DFT results

DFT (r2SCAN) run on amorphous form of InGaZnO₄, Ga atom (bonded to 4 O; 3.57 Å from the defect) at an O vacancy holding two H (charge +2; as one H on metal and a hydroxyl; the missing O was bonded to 3 In and 1 Zn; nearest metals In at 1.8 Å, Zn at 2.0 Å, In at 2.4 Å, In at 2.6 Å and Ga at 3.5 Å) (remark: such values missed their lab check; a learned potential made the glass; includes a lasting rearrangement of the glass) finished: C_Q(⁷¹Ga) = -12.9 MHz, electric field gradient asymmetry parameter = 0.35